Calculated properties

| Crystal | Symmetry | Method | Nearest neighbours (Fe–Zn) [Å] | Nearest neighbours (Os–Os) [Å] |
|---|---|---|---|---|
| FeOsZn | P4/nmm | DFT-r2SCAN | 2.62 | 2.62 |